Calculations on gaseous SiI(NMe2) (name: (dimethylamido)iodosilicon) with G0W0@ωB97X-D3(BJ)//ωB97X-D3(BJ) yield an IE of occupied level 1, numbered from the top with degenerate levels merged of 8.7 eV, an IE of occupied level 2, numbered from the top with degenerate levels merged of 9.3 eV, an IE of occupied level 3, numbered from the top with degenerate levels merged of 9.7 eV, an IE of occupied level 4, numbered from the top with degenerate levels merged of 10.3 eV, an IE of occupied level 5, numbered from the top with degenerate levels merged of 12.1 eV and an IE of occupied level 6, numbered from the top with degenerate levels merged of 13.8 eV. Calculations on gaseous AlBr3(PMe3) (name: tribromo(trimethylphosphine)aluminium) with G0W0@ωB97X-D3(BJ)//ωB97X-D3(BJ) yield an IE of occupied level 1, numbered from the top with degenerate levels merged of 9.9 eV. Calculations on gaseous TaF4(OtBu) (name: (tert-butoxo)tetrafluorotantalum) with G0W0@ωB97X-D3(BJ)//ωB97X-D3(BJ) (remark: not checked against measurements) yield an IE of occupied level 1, numbered from the top with degenerate levels merged of 12.0 eV, an IE of occupied level 2, numbered from the top with degenerate levels merged of 13.6 eV, an IE of occupied level 3, numbered from the top with degenerate levels merged of 14.0 eV, an IE of occupied level 4, numbered from the top with degenerate levels merged of 14.1 eV, an IE of occupied level 5, numbered from the top with degenerate levels merged of 14.3 eV and an IE of occupied level 6, numbered from the top with degenerate levels merged of 14.6 eV. Calculations on gaseous SnCl4(NMe3) (name: tetrachloro(trimethylamine)tin) with G0W0@ωB97X-D3(BJ)//ωB97X-D3(BJ) yield an IE of occupied level 1, numbered from the top with degenerate levels merged of 10.9 eV. With G0W0@ωB97X-D3(BJ)//ωB97X-D3(BJ), we obtain for gaseous N2H2 (name: diazene) an IE of occupied level 1, numbered from the top with degenerate levels merged of 10.3 eV, an IE of occupied level 2, numbered from the top with degenerate levels merged of 14.5 eV, an IE of occupied level 3, numbered from the top with degenerate levels merged of 15.9 eV and an IE of occupied level 4, numbered from the top with degenerate levels merged of 17.4 eV. Calculations on gaseous YCl2(NEtMe) (name: dichloro(ethylmethylamido)yttrium) with G0W0@ωB97X-D3(BJ)//ωB97X-D3(BJ) (remark: not checked against measurements) yield an IE of occupied level 1, numbered from the top with degenerate levels merged of 8.7 eV, an IE of occupied level 2, numbered from the top with degenerate levels merged of 10.9 eV, an IE of occupied level 3, numbered from the top with degenerate levels merged of 11.2 eV, an IE of occupied level 4, numbered from the top with degenerate levels merged of 11.4 eV, an IE of occupied level 5, numbered from the top with degenerate levels merged of 11.7 eV and an IE of occupied level 6, numbered from the top with degenerate levels merged of 12.2 eV. With G0W0@ωB97X-D3(BJ)//ωB97X-D3(BJ), we obtain for gaseous BMe2Br (name: bromodimethylborane) an IE of occupied level 1, numbered from the top with degenerate levels merged of 10.3 eV, an IE of occupied level 2, numbered from the top with degenerate levels merged of 11.0 eV, an IE of occupied level 3, numbered from the top with degenerate levels merged of 12.0 eV, an IE of occupied level 4, numbered from the top with degenerate levels merged of 12.5 eV, an IE of occupied level 5, numbered from the top with degenerate levels merged of 14.1 eV and an IE of occupied level 6, numbered from the top with degenerate levels merged of 14.5 eV. With G0W0@ωB97X-D3(BJ)//ωB97X-D3(BJ), we obtain for gaseous TiF3 (name: titanium trifluoride) (remark: not checked against measurements) an IE of occupied level 1, numbered from the top with degenerate levels merged of 9.7 eV, an IE of occupied level 2, numbered from the top with degenerate levels merged of 15.2 eV, an IE of occupied level 3, numbered from the top with degenerate levels merged of 15.5 eV, an IE of occupied level 4, numbered from the top with degenerate levels merged of 16.3 eV and an IE of occupied level 5, numbered from the top with degenerate levels merged of 36.1 eV. Calculations on gaseous GaMeI (name: iodo(methyl)gallium) with G0W0@ωB97X-D3(BJ)//ωB97X-D3(BJ) (remark: not checked against measurements) yield an IE of occupied level 1, numbered from the top with degenerate levels merged of 7.8 eV, an IE of occupied level 2, numbered from the top with degenerate levels merged of 9.7 eV, an IE of occupied level 3, numbered from the top with degenerate levels merged of 9.8 eV, an IE of occupied level 4, numbered from the top with degenerate levels merged of 10.2 eV, an IE of occupied level 5, numbered from the top with degenerate levels merged of 10.9 eV and an IE of occupied level 6, numbered from the top with degenerate levels merged of 13.4 eV. Calculations on gaseous InBr2I (name: dibromoiodoindium) with G0W0@ωB97X-D3(BJ)//ωB97X-D3(BJ) yield an IE of occupied level 1, numbered from the top with degenerate levels merged of 10.4 eV. With G0W0@ωB97X-D3(BJ)//ωB97X-D3(BJ), we obtain for gaseous Se(tBu)2 (name: bis(tert-butyl)selenium) an IE of occupied level 1, numbered from the top with degenerate levels merged of 7.9 eV, an IE of occupied level 2, numbered from the top with degenerate levels merged of 9.8 eV, an IE of occupied level 3, numbered from the top with degenerate levels merged of 10.4 eV, an IE of occupied level 4, numbered from the top with degenerate levels merged of 12.0 eV, an IE of occupied level 5, numbered from the top with degenerate levels merged of 12.2 eV and an IE of occupied level 6, numbered from the top with degenerate levels merged of 13.2 eV. Calculations on gaseous TiCl3(NEtMe) (name: trichloro(ethylmethylamido)titanium) with G0W0@ωB97X-D3(BJ)//ωB97X-D3(BJ) (remark: not checked against measurements) yield an IE of occupied level 1, numbered from the top with degenerate levels merged of 9.7 eV, an IE of occupied level 2, numbered from the top with degenerate levels merged of 11.2 eV, an IE of occupied level 3, numbered from the top with degenerate levels merged of 11.6 eV, an IE of occupied level 4, numbered from the top with degenerate levels merged of 12.1 eV, an IE of occupied level 5, numbered from the top with degenerate levels merged of 12.4 eV and an IE of occupied level 6, numbered from the top with degenerate levels merged of 12.7 eV. With G0W0@ωB97X-D3(BJ)//ωB97X-D3(BJ), we obtain for gaseous Cu(acac)(PH3) (name: (acetylacetonato)(phosphine)copper) (remark: not checked against measurements) an IE of occupied level 1, numbered from the top with degenerate levels merged of 7.8 eV, an IE of occupied level 2, numbered from the top with degenerate levels merged of 8.0 eV, an IE of occupied level 3, numbered from the top with degenerate levels merged of 8.6 eV, an IE of occupied level 4, numbered from the top with degenerate levels merged of 9.1 eV, an IE of occupied level 5, numbered from the top with degenerate levels merged of 9.4 eV and an IE of occupied level 6, numbered from the top with degenerate levels merged of 10.1 eV. Calculations on gaseous Mo(CO)2(PH3) (name: dicarbonyl(phosphine)molybdenum) with G0W0@ωB97X-D3(BJ)//ωB97X-D3(BJ) (remark: not checked against measurements) yield an IE of occupied level 1, numbered from the top with degenerate levels merged of 7.2 eV, an IE of occupied level 2, numbered from the top with degenerate levels merged of 7.3 eV, an IE of occupied level 3, numbered from the top with degenerate levels merged of 7.6 eV, an IE of occupied level 4, numbered from the top with degenerate levels merged of 11.5 eV, an IE of occupied level 5, numbered from the top with degenerate levels merged of 13.5 eV and an IE of occupied level 6, numbered from the top with degenerate levels merged of 13.7 eV. With G0W0@ωB97X-D3(BJ)//ωB97X-D3(BJ), we obtain for gaseous ZnMe(OiPr) (name: isopropoxo(methyl)zinc) an IE of occupied level 1, numbered from the top with degenerate levels merged of 9.5 eV. With G0W0@ωB97X-D3(BJ)//ωB97X-D3(BJ), we obtain for gaseous Rh(CO)4 (name: tetracarbonylrhodium) (remark: not checked against measurements) an IE of occupied level 1, numbered from the top with degenerate levels merged of 7.3 eV, an IE of occupied level 2, numbered from the top with degenerate levels merged of 9.2 eV, an IE of occupied level 3, numbered from the top with degenerate levels merged of 9.5 eV, an IE of occupied level 4, numbered from the top with degenerate levels merged of 10.9 eV, an IE of occupied level 5, numbered from the top with degenerate levels merged of 15.0 eV and an IE of occupied level 6, numbered from the top with degenerate levels merged of 15.1 eV. With G0W0@ωB97X-D3(BJ)//ωB97X-D3(BJ), we obtain for gaseous Si(O)HBr (name: bromohydridooxosilicon) an IE of occupied level 1, numbered from the top with degenerate levels merged of 11.2 eV, an IE of occupied level 2, numbered from the top with degenerate levels merged of 11.6 eV, an IE of occupied level 3, numbered from the top with degenerate levels merged of 12.0 eV, an IE of occupied level 4, numbered from the top with degenerate levels merged of 12.8 eV, an IE of occupied level 5, numbered from the top with degenerate levels merged of 13.2 eV and an IE of occupied level 6, numbered from the top with degenerate levels merged of 14.4 eV. Calculations on gaseous tBuSH (name: tert-butanethiol) with G0W0@ωB97X-D3(BJ)//ωB97X-D3(BJ) yield an IE of occupied level 1, numbered from the top with degenerate levels merged of 9.2 eV, an IE of occupied level 2, numbered from the top with degenerate levels merged of 11.3 eV, an IE of occupied level 3, numbered from the top with degenerate levels merged of 12.2 eV, an IE of occupied level 4, numbered from the top with degenerate levels merged of 13.1 eV, an IE of occupied level 5, numbered from the top with degenerate levels merged of 13.4 eV and an IE of occupied level 6, numbered from the top with degenerate levels merged of 14.2 eV. With G0W0@ωB97X-D3(BJ)//ωB97X-D3(BJ), we obtain for gaseous WOI (name: iodooxotungsten) (remark: not checked against measurements) an IE of occupied level 1, numbered from the top with degenerate levels merged of 8.7 eV, an IE of occupied level 2, numbered from the top with degenerate levels merged of 9.2 eV, an IE of occupied level 3, numbered from the top with degenerate levels merged of 9.5 eV, an IE of occupied level 4, numbered from the top with degenerate levels merged of 10.4 eV, an IE of occupied level 5, numbered from the top with degenerate levels merged of 10.5 eV and an IE of occupied level 6, numbered from the top with degenerate levels merged of 10.8 eV. With G0W0@ωB97X-D3(BJ)//ωB97X-D3(BJ), we obtain for gaseous AlMe2(OiPr) (name: isopropoxodimethylaluminium (DMAI)) an IE of occupied level 1, numbered from the top with degenerate levels merged of 10.1 eV. Calculations on gaseous InCl3(NHMe2) (name: trichloro(dimethylamine)indium) with G0W0@ωB97X-D3(BJ)//ωB97X-D3(BJ) yield an IE of occupied level 1, numbered from the top with degenerate levels merged of 11.3 eV. Calculations on gaseous Te(NHMe)(NEtMe) (name: (ethylmethylamido)(methylamido)tellurium) with G0W0@ωB97X-D3(BJ)//ωB97X-D3(BJ) yield an IE of occupied level 1, numbered from the top with degenerate levels merged of 7.9 eV. With G0W0@ωB97X-D3(BJ)//ωB97X-D3(BJ), we obtain for gaseous Ga(SiH3)3 (name: tris(silyl)gallium) an IE of occupied level 1, numbered from the top with degenerate levels merged of 9.3 eV. Calculations on gaseous Zn(NH2) (name: amidozinc) with G0W0@ωB97X-D3(BJ)//ωB97X-D3(BJ) (remark: not checked against measurements) yield an IE of occupied level 1, numbered from the top with degenerate levels merged of 7.9 eV, an IE of occupied level 2, numbered from the top with degenerate levels merged of 9.2 eV, an IE of occupied level 3, numbered from the top with degenerate levels merged of 9.7 eV, an IE of occupied level 4, numbered from the top with degenerate levels merged of 12.2 eV, an IE of occupied level 5, numbered from the top with degenerate levels merged of 12.8 eV and an IE of occupied level 6, numbered from the top with degenerate levels merged of 15.3 eV.